compound & space group & case & method & remark & result \\
\hline
Ta & Im$\bar{3}$m & [001]-oriented step edge on the (110) face, unreconstructed, one layer high, from the vicinal (310) surface with terraces 4.6 Å wide & DFT (PBEsol) & the same calculation in r2SCAN+rVV10 missed its lab check & step formation energy E$_{step}$ per unit cell along the step 517 meV; step energy per unit length 157.4 meV/Å \\
a-HfO$_{2}$ (6.7 OH/nm²) & - & reaction PH3 → PH2* + H*, 1.19 nm² cell & r²SCAN+rVV10 & this method missed its lab check on barriers; a lower path may exist; one patch of a glass that a learned potential made; other bonds change too & activation energy from the adsorbed state 1.98 eV; TS energy relative to separated reactants 1.39 eV \\
elementary step RuH$_{2}$(PF$_{3}$)$_{3}$* + * → RuH$_{2}$(PF$_{3}$)$_{2}$* + PF$_{3}$* on Al-terminated RuAl(100) & - & - & harmonic transition-state theory on r²SCAN+rVV10//rev-vdW-DF2 & the same calculation in rev-vdW-DF2 missed its lab check on barriers; an adsorbate has partly split & log₁₀(k_−1/s⁻¹), reverse step, per site with θ = 1 for each reacting adsorbate, T = 300 °C -11.0 \\
low-density a-InGaZnO$_{4}$ (ρ = 5.53 g/cm³) & - & O atom (bonded to 2 In and 1 Zn; 3.04 Å from the defect) at an O vacancy (charge +2; the missing O was bonded to 3 In and 1 Zn; nearest metals In at 2.2 Å, In at 2.4 Å, In at 2.8 Å, In at 3.3 Å and Zn at 3.5 Å) & r2SCAN meta-GGA & not checked against measurements; a learned potential made the glass; includes a lasting rearrangement of the glass; without the cell's charged background, about 0.2 eV higher per unit of positive charge; with the core hole its sign may differ & initial-state chemical shift of the O 1s binding energy from its mean in the defect-free film 0.18 eV; initial-state contribution to the O 1s binding energy shift, referenced to the same atom with no defect present 0.65 eV \\
OH/H-terminated Ge(100)-(2×1) (one of each per dimer, all OH on the same side of the dimer row) & - & band of the bend of GeH bonded to three Ge (the higher in wavenumber of 2 such; one mode per cell) at the reacting site after the step O-H* + Hf(NMe2)4 → O-Hf(NMe2)3* + HNMe2, 1.3 nm² cell & r²SCAN+rVV10 & the product may have lower forms & harmonic wavenumber 601 cm^-1; ν̃_harm with H replaced by ²H 426 cm^-1 \\
the gas-phase dissociative electron attachment e⁻ + W(CO)5(PH3) → W(CO)4(PH3)⁻ + CO & - & - & B2GP-PLYP-D3(BJ)//ωB97X-D3(BJ) & not checked against measurements & thermodynamic threshold energy at 0 K 0.35 eV \\
Ag(C$_{3}$H$_{4}$N$_{2}$)(H$_{2}$O)$_{2}$⁺ (aq) & - & T-shaped, singlet, ligand bound by 1 ring N, protonated at ring N; ligand, in any protonation state: imidazole & B3LYP-D4/C-PCM with no outer waters & - & length of the O–H bond to the most positive H atom 0.971 angstrom; vibrational zero-point energy 315.1 kJ mol⁻¹; number of atoms coordinated to Ag 3 \\
SiMe3(OEt) adsorbed on bare monoclinic WO3(001) & - & coverage 0.92 per nm², reacted: split into SiC4H11O (on O) and CH3O (with O from the surface, unbound), 1 Si-C bond opened & r²SCAN+rVV10 & not checked against measurements; electrons probably enter the slab's conduction band, so it's sensitive to the cell and method; other products may be lower & reaction energy for chemisorption from the gas, with reaction at the surface (negative = exothermic) -1.29 eV \\
gas-phase electron-impact dissociative ionization SeOF$_{2}$ + e⁻ → F⁺ + SeOF + 2e⁻ & - & - & B2GP-PLYP-D3(BJ)//ωB97X-D3(BJ) & not checked against measurements & thermodynamic threshold energy at 0 K 21.03 eV \\
bismuth atom replacing tin in a free-standing 1T-SnS$_{2}$ monolayer & - & - & HSE06 hybrid DFT & such values missed their lab check & donor level (+/0) above E$_{v}$ 0.59 eV; donor level (+/0) below E$_{c}$ 1.93 eV; absolute (+1/0) transition level (vacuum level = 0) -6.85 eV; acceptor level (0/-) above E$_{v}$ 1.34 eV; acceptor level (0/-) below E$_{c}$ 1.18 eV; absolute (0/-1) transition level (vacuum level = 0) -6.10 eV \\
GaAs:Ge (F-43m, [Ge] = 1.4×10²¹ cm⁻³, 6.25% of the Ga sublattice) & - & periodic array of neutral dopants, at the undoped r2SCAN lattice, no spin-orbit coupling & TASK on r²SCAN geometries & not checked against measurements & E(lowest split CBM level, doped) − E$_{CBM}$(undoped) -0.328 eV; unfolding weight of the lowest-energy CBM sublevel 80 %; change in energy on doping of the second-lowest level arising from the conduction band edge splitting 0.514 eV; unfolded spectral weight of the second-lowest component of the split conduction band minimum 18 % \\
amorphous Ga$_{2}$O$_{3}$ (a-Ga$_{2}$O$_{3}$) & - & O atom (bonded to 3 Ga; 2.89 Å from the defect) at an O vacancy (charge 0; the missing O was bonded to 3 Ga; nearest metals Ga at 1.4 Å, Ga at 1.5 Å, Ga at 2.3 Å, Ga at 3.2 Å and Ga at 3.6 Å) & LAK on r²SCAN geometries & such values missed their lab check; a learned potential made the glass & ¹⁷O NMR quadrupolar coupling parameter C_Q 3.61 MHz \\
cyclo[C(C(C)(CH2))CCC(CH2)CHCH] adsorbed on Ru(10-15) & - & - & rev-vdW-DF2 & this method missed its lab check & ΔE$_{form}$ (ref. CH$_{4}$(g) and H$_{2}$(g)) 8.07 eV \\
surface dissociation step SiI$_{2}$* + * → SiI* + I* on Co/Si-terminated CoSi(100) & - & - & RPBE//rev-vdW-DF2 & - & E$_{TS}$ − E$_{IS}$, with the adsorbed reactant as initial state 0.17 eV; transition-state energy relative to the gas-phase reactant -2.22 eV \\
the gas-phase dissociative ionization e⁻ + GaH2(NMe3) → GaH(NMe3) + H⁺ + 2 e⁻ & - & - & B2GP-PLYP-D3(BJ)//ωB97X-D3(BJ) & not checked against measurements & thermodynamic threshold energy at 0 K 15.53 eV \\
amorphous ternary oxide containing indium and gallium in a mole ratio of 1 to 1 & - & H atom (neighbours Ga at 1.76 Å (which has 4 O), In at 1.98 Å (4 O); nearest O at 2.47 and 2.53 Å) at interstitial H (charge -1; as H on metal; nearest metals Ga at 1.8 Å, In at 2.0 Å, In at 2.7 Å, In at 3.1 Å and In at 3.4 Å) & LAK on r²SCAN geometries & such values missed their lab check, which had only other elements; a learned potential made the glass; usually not the lowest form at this charge; includes a lasting rearrangement of the glass & ²H QCC (C_Q) 0.069 MHz; EFG asymmetry parameter η 0.05 \\
Nb & Im$\bar{3}$m & hop of a single V impurity into an adjacent Nb vacancy, 2.86 Å jump with fractional vector 0.5, 0.5, 0.5 & DFT (PBEsol) & not checked against measurements; not relaxed in its magnetic state & activation barrier for the jump 0.76 eV \\
Li$_{3}$Au & Fm$\bar{3}$m & r2SCAN structure & HSE06 + Boltzmann transport with a constant mean free path & the same calculation in r2SCAN missed its lab check; the lattice has imaginary phonons at 295 K in one or more functionals; the mean Hall coefficient's sign depends on the scattering that is assumed & initial slope dρ_H/dB of the ordinary Hall resistivity at 295 K (negative if electron-like) -0.752 ×10⁻¹⁰ m³/C \\
F-doped β-Ga$_{2}$O$_{3}$ (C2/m, 1.11% of O sites substituted, 6.3×10²⁰ cm⁻³) & - & periodic array of neutral dopants, site beside 3 Ga (1 of them tetrahedral), at the undoped r2SCAN lattice, site symmetry m, no spin-orbit coupling & TASK on r²SCAN geometries & not checked against measurements; another form is close in energy, and other methods may prefer it & ε$_{F}$ − ε$_{c}$ for rigid undoped-host bands at matched electron concentration 0.773 eV; D(E$_{F}$) for rigid bands of the pure host at matched electron density 1.4e+21 per eV per cm³ \\
the reaction SiI3N(C(CH3)(NCH3))(CH3)* → SiI2N(C(CH3)(NCH3))(CH3)* + I* on Si-terminated MnP-type RhSi(011) (axes b < a < c) & - & - & harmonic transition-state theory on RPBE//rev-vdW-DF2 & - & log₁₀(k_−1/s⁻¹), reverse step, per site with θ = 1 for each reacting adsorbate, T = 300 °C -2.4; log10 of the reactive sticking probability at 300 °C -13.2 \\
wurtzite AlN & - & Be$_{\mathrm{Al}}$–V$_{\mathrm{Al}}$ pair, net spin 1 μB at charge -1 and 0 μB at charge -2 & DD-r²SCAN & the spin is unsure; may be a broken-symmetry spin state; the pair isn't bound at some charges; such values missed their lab check & Franck–Condon shift d$_{FC}$ in charge state -1, from the geometry of charge state -2 0.74 eV; Huang-Rhys parameter for charge state -1, from the relaxed geometry of charge state -2 10; ħΩ (charge -1, -1/-2 configuration coordinate) 65 meV; Franck–Condon shift d$_{FC}$ in charge state -2, from the geometry of charge state -1 0.79 eV; Huang-Rhys parameter for charge state -2, from the relaxed geometry of charge state -1 10; ħΩ (charge -2, -1/-2 configuration coordinate) 69 meV \\
NH$_{3}$-promoted aqueous-phase hydrolysis of the Mo-O linkage in the MoO$_{2}$(OH)-OMoO$_{2}$OH cluster representing MoO$_{3}$ & - & 3 further explicit waters, etchant at 1 mol/L, hydrolysis & ωB97M-V/SMD//B3LYP-D4 & this method missed its lab check; includes the metal's uptake of water; the metal may hold too few waters; forms with a further bridge, which can be much lower, were left out & electronic complexation energy (reactant complex minus separated reactants) -142.5 kJ mol⁻¹; electronic energy of the transition state relative to the separated reactants (Mo-O breaks and H transfer) -96.2 kJ/mol; electronic energy of the product complex relative to the isolated reactants -110.2 kJ mol⁻¹ \\
SbCl⁺ + Cl + 2e⁻ channel in electron ionization of gaseous SbCl$_{2}$ & - & - & CCSD(T)//ωB97X-D3(BJ) & not checked against measurements & thermodynamic threshold energy at 0 K 11.52 eV \\
hydrogen-free silicon oxycarbide glass with 9 atomic percent carbon (simulated as Si$_{42}$C$_{10}$O$_{64}$) & - & reaction Si-O + H2 → Si-H + H-O of one molecule with one Si-O bond, at one 1.67 Å bond picked for a low transition state, with the attacked Si bonded to 4 O, and the leaving O to 2 Si at an angle of 158° to the bond & rev-vdW-DF2 on r²SCAN+rVV10 geometries & the same calculation in r2SCAN+rVV10 missed its lab check on reaction energies; the glass is a bond-switching model & product-state energy with the free molecule plus empty glass as the zero of energy (negative = more stable) 0.20 eV \\